Computed values

Compound  Space group  Case  Functional  Calculated energy separation between the highest filled and lowest empty states [eV]
rhombohedral As4CdIn4Se  R3m  point defect Ge_As (site 1 of 4), substitution level 1/16  HSEsol  0.000